Calculated properties

Si substituting for B in a sheet of AlBN2 (1 in 8) was studied in LDA, where its substitution energy equals 1.69 eV.

an AgCuInSn(100) slab (space group Pmn21) (4.1-Å-thick slab) was studied in PBEsol+D3(BJ), where its theoretical band gap equals 0.00 eV.

The neutral V_Li defect (site 1 of 2) in CuLi2MoO8W (space group P1) (simulation box of 26 atoms) was studied in r2SCAN, where its mean outward shift of the defect site's first shell of neighbours equals 0.089 Å and its largest shift of a host atom equals 0.135 Å.

a Ga4LiY(11-20) slab (space group P-6m2) (6.5-Å-thick slab) was studied in PBE, where its surface energy equals 1.00 J/m2.

NbVN2 (space group P3m1) was studied in PET-OMat-S (machine-learned potential), where its elastic constant C44 equals 29.46 GPa.

Within mBJ, As substituting for O (next to 1 Cd, 1 Mg and 2 Zn) in MgCd2ZnO4 (space group Pm) (6.25% As) is found to have a net spin moment of the cell of 1 μB and a largest spin moment on one atom of 0.399 μB.

The neutral C_i defect in CInZr2 MAX phase (relative to the pure elements, supercell of 32 atoms) was studied in PBEsol, where its formation energy equals 2.25 eV.

Within SevenNet-0 (machine-learned potential), KLaO6Sn2 (space group P4/mmm) is found to have a volume of 13.8 Å³/atom.

As3PTlY3Zn (space group R3m) was studied in rev-vdW-DF2, where its hole mass (harmonic mean over directions) equals 0.804 m_e.

The neutral V_Ge defect (site 3 of 5) in Ge7Si (space group Cmm2) (simulation box of 32 atoms) was studied in PBEsol, where its mean outward shift of the defect site's first shell of neighbours equals -0.353 Å and its largest shift of a host atom equals 0.385 Å.

a WC-type MoP(11-20) slab (4.8-Å-thick slab) was studied in PBE, where its work function equals 4.71 eV.

Within r2SCAN, an InN3ScY(110) slab (space group I4mm) (4.7-Å-thick slab) is found to have a surface energy of 1.01 J/m2.

Si substituting for Sb (site 2 of 2) in In4PAsSb2 (space group Cm) (under +3% of biaxial strain in the (001) plane (on the ordered crystal's own axes), 12.5% Si) was studied in PBEsol, where its density of states within about 0.4 eV of the Fermi level equals 0.126 states/eV per atom.

HfMoScVW2 (space group Cm) was studied in r2SCAN, where its volume equals 17.7 Å³/atom.

TaNbC2 (space group R-3m) was studied in LDA, where its lattice constant a equals 3.119 Å, its lattice constant c equals 15.29 Å, its density equals 11.52 g/cm³, its mean distance to the nearest neighbour equals 2.202 Å and its shortest distance between two atoms equals 2.198 Å.

Within SevenNet-l3i5 (machine-learned potential), a CsCl-type RuSc(110) slab (18.2-Å-thick slab) is found to have a surface energy of 1.53 J/m2.